Calculated properties

When F2 H4 K3 Na3 [Cm] is calculated with r²SCAN, the volume per atom is 17 Å3/atom.
We ran HISS+SOC on TiNbCN [R-3m] and found that its calculated E_g is 0.0 eV.
We ran r2SCAN+rVV10 on Ir1 Sn2 [Fm-3m] and found that its enthalpy of formation is -0.3 eV/atom.
We ran r²SCAN on C2 N1 V3 [Immm] and found that its enthalpy of formation is -0.8 eV/atom.
We ran r²SCAN on Al1 Ga1 In2 P4 [I-4] and found that its lowest optical phonon frequency at Γ (imaginary shown as negative) is 84.28 cm⁻¹, its isotropic average of the lattice thermal conductivity tensor at 300 K is 32.21 W/m-K, its in-plane (⊥ c) lattice thermal conductivity at 300 K is 32.78 W/m-K, its phonon thermal conductivity along the c-axis at 300 K is 31.08 W/m-K and its average κ_L at 300 K (isotopically pure) is 32.45 W/m-K.
We ran r²SCAN on P1 Sc2 Se1 [C2/m] and found that its a is 5.390 Å, its unit-cell edge length b is 5.374 Å, its unit-cell parameter c is 5.375 Å, its density is 4.263 g cm⁻³, its mean nearest-neighbor separation is 2.687 Å and its mean P–neighbor distance (6 nearest neighbors) is 2.690 Å.
When Nb1 Rh1 Ta1 Ti1 [F-43m] is calculated with GGA-PBEsol (remark: doubtful), the mean Fermi speed is 3.089 10⁵ m/s.
We ran GGA-PBEsol on CdHgZn5S7 [R3m] (remark: without LO-TO splitting) and found that its highest Γ-point phonon frequency is 342 cm⁻¹.
When Au2 Ca1 Sr1 Zn1 [Imm2] is calculated with PET-OMat-S (machine-learned potential), the shear modulus (VRH average) is 20.68 GPa, the aggregate Young's modulus Y (VRH) is 54.25 GPa, the Voigt-Reuss-Hill Poisson ratio ν_VRH is 0.312, the longitudinal sound velocity v_l (polycrystalline) is 3.128 km s⁻¹, the transverse elastic wave velocity in the polycrystal is 1.636 km s⁻¹ and the elastic Debye temperature θ_D is 185.8 K.
When Ag1 Mg3 Ru2 [P4/mmm] is calculated with SevenNet-l3i5 (machine-learned potential), the enthalpy of formation is 0.0 eV/atom.
When K2TlIn3Br6 [C2] is calculated with HSE06, the calculated E_g is 2.9 eV.
We ran r2SCAN+rVV10 on CrNi5 [P4/mmm] and found that its net magnetization is 0.6 μB per atom.
When Pt2 Rh1 [P-3m1] is calculated with r2SCAN-L, the enthalpy of formation is 0.0 eV/atom.
When Mg3NCl2I [Pm] is calculated with LDA (remark: doubtful), the hole eff. mass (directional harmonic avg.) is 0.634 m_e.
When Ag1 Cl6 Ir1 K2 [P-3m1] (-0.5% uniaxial strain along [1-100]) is calculated with GGA-PBEsol, the calculated E_g is 1.7 eV.
When ordered PtSe1.2Te0.8 [P3m1] is calculated with HSE06+D3(BJ), the volume per atom is 21 Å3/atom.